First-principles data

* strontium hexafluorozirconate (SrZrF6) (Fm-3m, cubic): SG4 (remark: doubtful) harmonic mean of the directional hole effective masses 6.213 m0